| formula | symmetry | system | method | remark | result |
|---|---|---|---|---|---|
| diffusion of the Co vacancy along the Σ5 (310)[001] symmetric tilt grain boundary in fluorite CoSi2 | - | - | PBEsol | not checked against measurements | E$_{m}$ along [001] 2.23 eV; lowest-direction migration energy relative to bulk -0.33 eV; migration barrier in the easiest direction minus the bulk's, plus the segregation energy -1.36 eV |
| cubic aluminium arsenide | - | interstitial Mn (Mn$_{\mathrm{i}}$) diffusion, path: the lowest for long-range travel, charge +2 | r2SCAN | not checked against measurements | diffusion barrier 0.91 eV; volume of migration, defined as +∂E$_{m}$/∂p 3.8 Å3; biaxial strain sensitivity of the activation energy for migration, (001) plane, tension positive -19 meV/%; min. dE_m/dε over orientations (uniaxial stress ∥ [110], tensile ε > 0) -18 meV/%; (∂E$_{m}$/∂ε)_max over orientations, uniaxial stress along [110], tension positive -1 meV/% |
| V vacancies on Si-terminated VSi$_{2}$(10$\bar{1}$2) (C40 structure) | - | unreconstructed, termination with the lowest surface energy | PBEsol | the same calculation in r2SCAN missed its lab check on pure metals' adatoms; its lowest form is Si vacancy plus Si on V's site; a lower path may exist; uses lower magnetic states in which it wasn't relaxed; this ideal face wouldn't be stable in equilibrium | migration barrier parallel to [010] 3.50 eV; diffusion activation energy Q = E$_{f}$ + E$_{m}$ along [010], stoichiometric crystal at 300 °C 4.48 eV; ΔE$_{mig}$ (∥ [010], relative to lowest metastable state on path) 3.01 eV; migration energy perpendicular to [010] 3.89 eV; E$_{a}$ of diffusion ⊥ [010], formation energy included, stoichiometric crystal at 300 °C 4.87 eV; migration energy barrier E$_{m}$ across [010] with respect to the path's lowest metastable configuration 3.33 eV |
| hafnium diboride (HfB$_{2}$) | P6/mmm, hexagonal | interstitial Fe (Fe$_{\mathrm{i}}$) diffusion | r2SCAN | not checked against measurements; a structure wasn't relaxed in its final electronic state | activation energy for migration within the (001) plane 1.55 eV; barrier to long-range 3D migration 2.08 eV; true interstitial energy above the ground-state configuration on a host lattice site 1.04 eV; interstitial migration energy E$_{m}$ along a path that never takes a substitutional site 0.51 eV |
| diffusion of the interstitial O along the coincidence interface of Si-terminated CoSi2(111) with Ru(0001) | - | 7:13 surface unit cells, twist angle 5.2°, in-plane strain in Ru of 2% and 2% | RPBE | the same calculation in r2SCAN missed its lab check; an idealized interface | E$_{m}$ along [$\bar{1}$01] 1.48 eV; E$_{m}$ along [1$\bar{2}$1] 1.48 eV; lowest-direction migration energy relative to bulk 0.60 eV; migration barrier in the easiest direction minus the bulk's, plus the segregation energy -0.21 eV |
| in-plane migration of the substitutional Cl plus Rh-site vacancy pair along the Σ3 (111)[1$\bar{1}$0] symmetric tilt boundary of RhAl with the CsCl structure | - | - | r2SCAN | not checked against measurements; a path might leave an antisite behind | E$_{m}$ along [1$\bar{1}$0] 1.91 eV; E$_{m}$ along [11$\bar{2}$] 1.91 eV; lowest-direction migration energy relative to bulk -1.91 eV; migration barrier in the easiest direction minus the bulk's, plus the segregation energy -3.40 eV |
| niobium subnitride (Nb$_{2}$N) | P$\bar{3}$1m, trigonal | interstitial Mn (Mn$_{\mathrm{i}}$) diffusion | PBEsol on r2SCAN geometries | not checked against measurements | activation energy for migration within the (001) plane 0.71 eV; upper-bound activation energy for migration in three dimensions 1.25 eV; transition-state solution energy of Mn, highest saddle, vs. elemental bulk Mn 5.24 eV; true interstitial energy above the ground-state configuration on a host lattice site 0.07 eV; interstitial migration energy E$_{m}$ along a path that never takes a substitutional site 0.64 eV |
| molybdenum hemicarbide (Mo$_{2}$C) | Pbcn, orthorhombic | interstitial Pd (Pd$_{\mathrm{i}}$) diffusion, b > c > a | r2SCAN | not checked against measurements | E$_{m}$ along [001] 0.90 eV; barrier to long-range 3D migration 1.83 eV; transition-state solution energy of Pd, highest saddle, vs. elemental bulk Pd 6.17 eV |
| columbium carbide (NbC) | Fm$\bar{3}$m, cubic | vacancy-mediated Sn diffusion, C-site substitutional–vacancy pair, vacancy also on the C site | r2SCAN | not checked against measurements; activation energies built on it missed their lab check | barrier to long-range 3D migration 2.80 eV; highest saddle-point energy for solute jumps, relative to the most stable solute–vacancy pair 2.39 eV |
| trinickel silicide (Ni$_{3}$Si) | Pm$\bar{3}$m, cubic | vacancy-mediated Fe diffusion, Ni-site substitutional–vacancy pair, vacancy also on the Ni site | PBEsol on r2SCAN geometries | not checked against measurements; an upper bound; activation energies built on it missed their lab check | barrier to long-range 3D migration 1.11 eV; highest saddle-point energy for solute jumps, relative to the most stable solute–vacancy pair 0.85 eV |